HSE06 gives the F_i defect in zincblende AlAs in No. 216 (in the q = -1 charge state) a F–As distance (2nd to 5th nearest As atoms) of 2.93 angstrom, a F–As stretching force constant for the 2nd to 5th nearest As atoms of 2.0 eV/Å², a 6th shortest F–As interatomic distance of 3.12 angstrom and a k_stretch(F–As) for the 6th nearest As of 1.0 eV/Å².
r²SCAN predicts that amorphous gallium zinc oxide (2:1 Ga:Zn) with one O replaced by Cl (charge +1, as a chloride ion, with Cl bonded to Zn at 2.29 Å, Ga at 2.34 Å) (remark: a learned potential made the glass) has a highest harmonic vibrational frequency of the defect atoms (host fixed) of 308 cm^-1 and a Bader partial charge on that chlorine of -0.65 e.
r2SCAN+rVV10 + harmonic transition-state theory on rescaled rev-vdW-DF2 geometries and vibrations predicts that inward diffusion of H at the TiN(100) surface (from the most stable absorbed state of H at depth ≤ 2.15 Å to that at depth 2.15–4.3 Å, at 1.4 atoms/nm², tunneling ignored) (remark: not checked against measurements) has a log10 k (k in s⁻¹) at 200 °C of 2.1, a log10 k (k in s⁻¹) at 300 °C of 4.0 and a log10 k (k in s⁻¹) at 400 °C of 5.4.
r2SCAN+rVV10 on rev-vdW-DF2 geometries predicts that an ordered monolayer of the aminosilane C16H34F3NSi (O-H* + R-SiMe2(NMe2) → O-SiMe2R* + HNMe2, R = 12,12,12-trifluorododecyl) on α-Al2O3(0001) (hydroxylated, 15.3 μ-OH/nm²) (2.56 molecules per square nanometre, with 2 in the computational cell) (remark: not checked against measurements) has a per-molecule reaction energy ΔE_r (from the uncoated surface and gaseous reactant, ΔE_r < 0 favorable) of -1.19 eV.
transition-state theory on HSE06-D3(BJ)//r2SCAN+rVV10 gives the etch step Br2(g) → Br (on a further Si) + Br (on a further Si), with the surface's Si-Si parted, and Si-H formed (the first reaction of Br2 near the Ge-Si back bond of (*Si)GeBr3) on Si(111) surface with each topmost Si atom bonded to one H atom (periodic slab with a lateral area of 1.15 nm²) (remark: r2SCAN+rVV10 missed its lab check on barriers; another bond may react more easily) a log₁₀[r(1 Torr, 25 °C)/s⁻¹] for reaction from the gas phase (r per free site) of -8.4, a log₁₀[r(1 Torr, 250 °C)/s⁻¹] for reaction from the gas phase (r per free site) of -4.0, a log₁₀[r(1 Torr, 600 °C)/s⁻¹] for reaction from the gas phase (r per free site) of -1.6, a common logarithm of the rate coefficient in s⁻¹ for crossing the barrier from the adsorbed state at 25 °C of -5.2, a common logarithm of the rate coefficient in s⁻¹ for crossing the barrier from the adsorbed state at 250 °C of 2.1 and a common logarithm of the rate coefficient in s⁻¹ for crossing the barrier from the adsorbed state at 600 °C of 6.0.
RPBE//r2SCAN+rVV10 predicts that a neutral Bi atom on Si's site in Cl-covered Si(110) (1.25 nm² cell) (remark: r2SCAN+rVV10 missed its lab check; includes the strain of a crowded layer) has an E_seg (layer 6 → top layer), negative if favorable of -0.41 eV, an E_seg(6→2), negative = favourable of -0.16 eV, a segregation energy, 6th atomic layer → 3rd atomic layer (negative = favourable) of -0.03 eV, a segregation energy from layer 6 to layer 4, negative if favorable of -0.05 eV and a segregation energy from the sixth layer to the top layer, with the top-layer site's Cl leaving as ½ Cl2 (negative if favorable) of -0.73 eV.
LAK on r2SCAN geometries predicts that an O atom (bonded to 4 In at 2.11 to 2.41 Å) in amorphous In2O3 (defect-free, quenched sample 6) (remark: such values missed their lab check; a learned potential made the glass) has an electric quadrupole coupling constant C_Q of the O-17 nucleus of 3.60 MHz.
r²SCAN gives an O atom (bonded to 2 Ga and 1 Zn; 3.21 Å from the defect) at an O vacancy holding one H (charge -1; as H on metal; the missing O was bonded to 2 Ga and 1 Zn; nearest metals Ga at 1.8 Å, Ga at 1.8 Å, Zn at 2.4 Å, Zn at 3.0 Å and Zn at 3.3 Å) in amorphous Ga-Zn oxide (Ga:Zn = 1:1) (remark: not checked against measurements; a learned potential made the glass; metals trap two of the electrons; without the cell's charged background, about 0.2 eV higher per unit of positive charge; with the core hole its sign may differ) an initial-state oxygen 1s core-electron binding energy minus its mean value in the film without defects of -0.65 eV and an initial-state O 1s core-level binding energy shift relative to the same atom in the defect-free structure of 0.05 eV.
LC-ωPBE-D3(BJ)/SMD//B3LYP-D4 predicts that HF2⁻-mediated Si–Ge bond scission in the SiGe model cluster SiF3-Ge(SiH3)3 in water (3 additional explicit H₂O, etchant at 1 mol L⁻¹, associative reaction path) (remark: this method missed its lab check; the change with temperature is unreliable; the vibrations don't confirm a saddle; ωB97M-V's barriers for Ge and SiGe are far above those from measured etch rates) has a base-10 logarithm of the per-bond Eyring rate in s⁻¹ at 80 °C and an etchant concentration of 1 mol L⁻¹ of 7.1.
DD-PBE0 on HSE06 geometries predicts that the Sr_La–F_O center in hexagonal La2O3 (charge +1, spin 1/2, on the O site with 6 La at a mean 2.73 Å, about C1 symmetry, nucleus: La with 7 O at 2.31 to 2.81 Å, 2.81 Å from the atom with the most spin) (remark: a lower, rearranged state exists) has a net spin within the atom's Voronoi cell of -0.001 electrons.
PBE0-D3(BJ)/SMD//B3LYP-D4 gives Si-O bond breaking by H2F3⁻ in the water-solvated Si(CH3)2(OH)-OSi(OH)3 cluster model of a low-permittivity organosilicate (3 extra explicit H2O, [etchant] = 1 M, associative alternative to the lowest pathway found) (remark: this method missed its lab check) a ΔG‡(25 °C, largest rise from reactants or any earlier minimum) of 81.6 kJ/mol.
rev-vdW-DF2 with HSE06 band edges gives the Ta_Ga defect in AlGaSb2 in No. 115 (ordered alloy, chemical potentials referenced to the elemental phases) (remark: not checked against measurements) a formation energy with the Fermi level at midgap of 3.12 eV and a most stable charge state with the Fermi level at midgap of 0.00 e.
HSE06 on r2SCAN geometries gives an O atom (bonded to 1 In and 2 Ga; 3.01 Å from the defect) at an O vacancy (charge +2; the missing O was bonded to 3 Ga; nearest metals Ga at 2.1 Å, Ga at 2.4 Å, Ga at 2.5 Å, In at 3.2 Å and Ga at 3.3 Å) in amorphous ternary oxide containing indium and gallium in a mole ratio of 1 to 2 (remark: such values missed their lab check; a learned potential made the glass) an electric quadrupole coupling constant C_Q of the O-17 nucleus of 4.61 MHz.
r2SCAN with semicore states gives an O atom (bonded to 1 In and 3 Zn at 1.96 to 2.13 Å) in amorphous ternary oxide containing indium and zinc in a mole ratio of 1 to 3 (pristine structure from quench run 7) (remark: such values missed their lab check; a learned potential made the glass) an electric quadrupole coupling constant C_Q of the O-17 nucleus of 3.33 MHz.
PBEsol on r2SCAN geometries gives Hf_i in amorphous Si3N4 (E_F − E_VBM = E_g/2) (remark: not checked against measurements; a learned potential made the glass; no lower charge was tried; the guest binds to a flaw of the glass in some cells; this method may prefer other sites) a q of the most stable charge state of 0.00 e.
HSE06 gives the Sr_Hf–F_O center in HfO4Zr in No. 7 (ordered alloy, lowest-energy configuration for each charge state) (remark: unreliable, as a carrier is only weakly bound; not checked against measurements) a (-1/-3) charge transition level above the VBM at -1.5% hydrostatic volume change of 5.489 eV, a (-1/-3) charge transition level above the VBM at +1.5% hydrostatic volume change of 5.435 eV, a (-1/-3) charge transition level above the VBM at -2% biaxial strain in the (001) plane of 5.373 eV, a (-1/-3) charge transition level above the VBM at +2% biaxial strain in the (001) plane of 5.518 eV, a (-1/-3) charge transition level above the VBM at -1% strain under uniaxial stress along [100] of 5.436 eV and a (-1/-3) charge transition level above the VBM at +1% strain under uniaxial stress along [100] of 5.486 eV.